[r²SCAN] Al1 Au1 La1 in Pnma: rigidity modulus = 23 GPa, tensile modulus = 61 GPa
[r²SCAN] Al2 Ge1 Zr1 in P4/mmm, (111)-oriented surface: WF = 4.21 eV
[r²SCAN] C49 TiSi2 in Cmcm, interstitial H: H–host binding energy for a single guest atom = -1.15 eV, effective volume of one added hydrogen atom = 4.0 Å³, change in total magnetization of the cell upon insertion of one H atom = 0.00 μ_B
[r2SCAN+rVV10] Al1 C3 Sc3 in Pmma: rigidity modulus = 67 GPa, tensile modulus = 166 GPa